* beta-silicon nitride, V_Si, charge 0, spin 1, about Cs symmetry, nucleus: N with 3 Si at 1.73 to 1.74 Å, 2.73 Å from the atom with the most spin, mean of 2 alike: r2SCAN on HSE06 geometries quadrupole coupling eQVzz/h of ¹⁴N -1.94 MHz, net spin on the atom (in its Voronoi cell) 0.046 electrons
* wurtzite gallium nitride [P6₃mc], Nᵢ, charge +1, spin 1, about Cs symmetry, nucleus: N with 4 Ga at 1.91 to 1.96 Å, 2.87 Å from the atom with the most spin, mean of 4 alike: r2SCAN on HSE06 geometries quadrupole coupling eQVzz/h of ¹⁴N 0.47 MHz, net spin on the atom (in its Voronoi cell) 0.034 electrons
* wurtzite AlN [P63mc], interstitial C, charge +1, spin 1/2, about Cs symmetry, nucleus: N with 4 Al at 1.86 to 1.91 Å, 3.73 Å from the atom with the most spin, mean of 2 alike: HSE06 (remark: the sign means little, as η is near 1) quadrupole coupling eQVzz/h of ¹⁴N 0.38 MHz, field-gradient asymmetry η 0.95
* Si2N2O [Cmc21], O on N's site next to interstitial H, charge +1, spin 1/2, about C1 symmetry, nucleus: N with 3 Si at 1.69 to 1.75 Å, 2.53 Å from the atom with the most spin: r2SCAN on HSE06 geometries (remark: this charge is never the stable one) quadrupole coupling eQVzz/h of ¹⁴N -2.20 MHz, net spin on the atom (in its Voronoi cell) 0.037 electrons